rev-vdW-DF2 predicts that the band of the C-C stretch of CH bonded to two C and Hf (mixed with the bend of CH bonded to two C and Hf; the 2nd highest in wavenumber of 3 such; 6 modes per cell) at the reacting site after the step O-H* + Hf(MeCp)2Me(OMe) → O-Hf(MeCp)2Me* + MeOH on hydroxylated (101) face of α-cristobalite SiO<sub>2</sub> with 4.9 OH nm⁻² present as single silanols (cell covering 1.6 square nanometres) (remark: such values missed their lab check in r2SCAN+rVV10; the product may have lower forms) has an ω<sub>harm</sub> (intensity-weighted mean) of 1386 cm^-1.